Simulation summary

Compound & Symmetry & Method & Volume [Å³ per atom] \\
\hline
Ba3Pd2In & P21/c, monoclinic & DFT (r2SCAN) & 35 \\
Ti3IrAl2N & Fd-3m, cubic & DFT (r2SCAN) & 14 \\
Ta2Ga5 & P4/mbm, tetragonal & DFT (r2SCAN) & 17 \\
Rb2LiNbCl6 & C2/m, monoclinic & r2SCAN+rVV10 & 25 \\
AgSnSe & P21/c & r2SCAN+rVV10 & 25 \\
La2ScPt4Zn3 & P-4m2, tetragonal & DFT (r2SCAN) & 20 \\
CrTiTaO6 & P-31c & r2SCAN+U & 11 \\
Sr4CrRe2O12 & R-3m, rhombohedral & r2SCAN+U & 12 \\
Rb2USe3S & Immm, orthorhombic & r2SCAN+rVV10 & 34 \\
Ag3Cl2F & Cmc21 & DFT (r2SCAN) & 20 \\
Y4PtTeS2 & P2/m & DFT (r2SCAN) & 24 \\
LiAc2BiS5 & Cmc21, orthorhombic & DFT (r2SCAN) & 24 \\